Nb8Rh in I4/mmm / LDA (remark: doubtful: it includes the strain energy of another functional's geometry) / formation enthalpy -0.13 eV/atom
BaCa3Se4 in P4/mmm, (110) surface, 6.1 Å film / HSE06 / surface energy per unit area 0.30 J/m2
Ta4AuSiC2 in P-6m2, Cd substituting for Au, 1 in 4 / OFR2 (remark: doubtful: it includes the strain energy of another functional's geometry) / substitution energy 0.56 eV
Ga4Al2P3As3 in Pm, Sn-on-Al substitution (next to 2 As and 2 P), 1 out of 4 / LDA (remark: doubtful: it includes the strain energy of another functional's geometry) / substitution energy 1.83 eV